DFT results

[r²SCAN] La2RhGe3 [P6/mmm, hexagonal]: DOS at E_F = 0.49 per eV per atom
[r²SCAN] HfPd8 [I4/mmm, tetragonal]: DOS at E_F = 0.82 per eV per atom
[r²SCAN] MnFeRhSi [F-43m, cubic]: DOS at E_F = 0.37 per eV per atom
[r²SCAN] Sc4Rh2Pd3 [P-3m1]: DOS at E_F = 0.52 per eV per atom
[r²SCAN] TaCoNiRh [Pmmm]: DOS at E_F = 0.28 per eV per atom
[r²SCAN+rVV10] Ba6BiSe4 [Cmcm, orthorhombic]: DOS at E_F = 0.12 per eV per atom
[r²SCAN] NbVMn2 [P4/mmm, tetragonal]: DOS at E_F = 0.76 per eV per atom
[r²SCAN] CaIrCuSi2 [I-4m2, tetragonal]: DOS at E_F = 0.38 per eV per atom
[r²SCAN] Ti12PtAl3 [P4/mmm, tetragonal]: DOS at E_F = 1.04 per eV per atom
[r²SCAN] Ni2Pd9Cu [P4/mmm, tetragonal]: DOS at E_F = 0.97 per eV per atom
[r²SCAN] Ti3MoPd [Cmcm, orthorhombic]: DOS at E_F = 0.70 per eV per atom
[r²SCAN+rVV10] Pr2Co2I [P63/mmc, hexagonal]: DOS at E_F = 0.55 per eV per atom
[r²SCAN] Ca2HfNbAs4 [P2/m, monoclinic]: DOS at E_F = 0.38 per eV per atom
[r²SCAN] LaCo4Sb12 [Im-3, cubic]: DOS at E_F = 0.36 per eV per atom
[r²SCAN] LaYMg14 [P-6m2, hexagonal]: DOS at E_F = 0.63 per eV per atom
[r²SCAN] VFe2Al5 [I4/mmm, tetragonal]: DOS at E_F = 0.37 per eV per atom
[r²SCAN] Zr3CoC [Cmcm, orthorhombic]: DOS at E_F = 0.68 per eV per atom
[r²SCAN] Hf3Cu4Ge4 [Immm, orthorhombic]: DOS at E_F = 0.40 per eV per atom
[r²SCAN+rVV10] LaAlBi2 [P6/mmm, hexagonal]: DOS at E_F = 0.26 per eV per atom
[r²SCAN] TiCuSi [Pnma, orthorhombic]: DOS at E_F = 0.56 per eV per atom
[r²SCAN+rVV10] Na4LiPa3Se8 [R-3m, rhombohedral]: DOS at E_F = 0.42 per eV per atom
[r²SCAN] Sm3Cu4Ge4 [Immm, orthorhombic]: DOS at E_F = 0.20 per eV per atom
[r²SCAN] RuO2 [P21/c, monoclinic]: DOS at E_F = 0.24 per eV per atom
[r²SCAN] Hf6CuAl2 [P-62m, hexagonal]: DOS at E_F = 0.72 per eV per atom